Calculated properties

r2SCAN+rVV10 gives monolayer GeSe on HfTe2 an unrelaxed work of separation W<sub>sep</sub> of 0.305 J m-2, an interlayer distance of 3.436 Å, a contact work function of 4.866 eV and a vacuum level shift on adding the 2D layer of 0.008 eV.
r2SCAN with HSE06 band edges predicts that the interface between Mo<sub>2</sub>N and ZnTe (110) (remark: this method failed its lab check) has a φ<sub>Bn</sub> of 1.21 eV and a φ<sub>Bp</sub> of 0.75 eV.
r2SCAN+rVV10 with HSE06 band edges gives Pm-3m LaSn3(110) on Ia-3 La2O3(110) (remark: this method failed a lab check: a barrier's change between two metals on one substrate) a φ<sub>Bn</sub> of 1.32 eV and a φ<sub>Bp</sub> of 3.59 eV.
r2SCAN+rVV10 with HSE06 band edges predicts that the CuGaS<sub>2</sub> (103) [I-42d]/CuAlS<sub>2</sub> (103) [I-42d] heterojunction, lattice match 4 (remark: not checked against measurements) has a valence band offset E<sub>v</sub>(CuGaS<sub>2</sub>) − E<sub>v</sub>(CuAlS<sub>2</sub>) of 0.29 eV and a conduction band offset E<sub>c</sub>(CuGaS<sub>2</sub>) − E<sub>c</sub>(CuAlS<sub>2</sub>) of -0.66 eV.
r2SCAN+rVV10 with HSE06 band edges predicts that a VN (100) [Fm-3m] contact on SiC (100) [F-43m] (remark: this method failed a lab check: a barrier's change between two metals on one substrate) has a φ<sub>Bn</sub> of 0.63 eV and a φ<sub>Bp</sub> of 1.60 eV.
r2SCAN meta-GGA predicts that the crystalline ZrC/a-HfSiO<sub>4</sub> interface, with 4.5 O/nm² at the interface (remark: a learned potential made the glass; this method failed its lab check) has an effective work function of 3.799 eV.
r2SCAN+rVV10 predicts that Co (0001) deposited on PtSi (111) (remark: this method failed its lab check) has a work of separation (WoS) of 3.28 J m-2, an effective work of adhesion min(W<sub>sep</sub>, 2γ_metal) of 3.28 J m-2 and a wetting angle θ of 73 deg.
r2SCAN+rVV10 gives Pm-3m YAg(100) on I4/mcm Fe2B(001) a work of interfacial separation of 4.26 J m-2, a d<sub>min</sub> (film–substrate) of 2.74 Å and a ΔΦ (YAg relative to Fe<sub>2</sub>B) of -2.08 eV.
r2SCAN meta-GGA gives the interface between Ti<sub>2</sub>Pd and ZnO (000-1) an interfacial energy γ of -3.47 J m-2.
HSE06 + SOC predicts that MgS0.125Se0.875/Hg0.4375Zn0.25Mg0.3125S0.6875Te0.3125 on InP(001) has a conduction band offset E<sub>c</sub>(Hg<sub>0.4375</sub>Zn<sub>0.25</sub>Mg<sub>0.3125</sub>S<sub>0.6875</sub>Te<sub>0.3125</sub>) − E<sub>c</sub>(MgS<sub>0.125</sub>Se<sub>0.875</sub>) of -1.215 eV, a valence band offset E<sub>v</sub>(MgS<sub>0.125</sub>Se<sub>0.875</sub>) − E<sub>v</sub>(Hg<sub>0.4375</sub>Zn<sub>0.25</sub>Mg<sub>0.3125</sub>S<sub>0.6875</sub>Te<sub>0.3125</sub>) of -1.162 eV, a theoretical E<sub>g</sub>(MgS<sub>0.125</sub>Se<sub>0.875</sub>) of 3.575 eV and a theoretical E<sub>g</sub>(Hg<sub>0.4375</sub>Zn<sub>0.25</sub>Mg<sub>0.3125</sub>S<sub>0.6875</sub>Te<sub>0.3125</sub>) of 1.198 eV.
r2SCAN+rVV10 with HSE06 band edges predicts that an YAg (110) [Pm-3m] contact on BN (110) [F-43m] (remark: this method failed a lab check: a barrier's change between two metals on one substrate) has a φ<sub>Bn</sub> of 2.82 eV and a φ<sub>Bp</sub> of 2.97 eV.
r2SCAN with HSE06 band edges predicts that the interface between ScNi<sub>2</sub> and Si (111) (remark: this method failed its lab check) has a φ<sub>Bn</sub> of 0.36 eV and a φ<sub>Bp</sub> of 0.76 eV.
HSE06 + SOC predicts that the Hg<sub>x</sub>Cd<sub>1−x</sub>S (x = 0.3125)/InP interface on a (110) InP substrate has a valence band offset E<sub>v</sub>(Hg<sub>0.3125</sub>Cd<sub>0.6875</sub>S) − E<sub>v</sub>(InP) of -0.582 eV, a theoretical E<sub>g</sub>(Hg<sub>0.3125</sub>Cd<sub>0.6875</sub>S) of 1.473 eV and a theoretical E<sub>g</sub>(InP) of 1.384 eV.
r2SCAN+rVV10 gives a VH<sub>2</sub> (111) [Fm-3m]/LaAlO<sub>3</sub> (0001) [R-3c] junction (remark: this method failed a lab check: work of separation) a work of interfacial separation of 0.51 J m-2.
r2SCAN+rVV10 predicts that a LaNi<sub>2</sub> (100) [Fd-3m]/SrZn<sub>2</sub>As<sub>2</sub> (0001) [P-3m1] junction (remark: this method failed a lab check: work of separation) has a work of interfacial separation of 2.05 J m-2.
r2SCAN+rVV10 with HSE06 band edges predicts that the BiO<sub>2</sub> (111) [C2/c]/Si (111) [Fd-3m] heterojunction has a valence band offset E<sub>v</sub>(BiO<sub>2</sub>) − E<sub>v</sub>(Si) of -1.93 eV and a conduction band offset E<sub>c</sub>(BiO<sub>2</sub>) − E<sub>c</sub>(Si) of -0.74 eV.